Calculated properties

orthorhombic PtGe₂ (#58), at a (100) biaxial strain of +1% | DFT-PBEsol | density of states within about 0.4 eV of the Fermi level: 0.400 states/eV per atom